amorphous InGaZnO4 generated with a cooling rate of 270 K/ps, Zn atom (neighbours O at 1.92, 1.97 and 2.02 Å; nearest metal Zn at 2.79 Å; 2.13 Å from the defect) at an O vacancy (charge +1; the missing O was bonded to 1 In, 1 Ga and 2 Zn; nearest metals Ga at 1.8 Å, Zn at 2.1 Å, In at 2.3 Å, Zn at 2.7 Å and Ga at 3.5 Å) by LAK on r²SCAN geometries (remark: a learned potential made the glass; it may ionize in a larger cell; this form is never the stable one in HSE06) => net s spin on the atom (in its PAW sphere) 0.029 electrons, net p spin on the atom (in its PAW sphere) 0.032 electrons, net d spin on the atom (in its PAW sphere) 0.007 electrons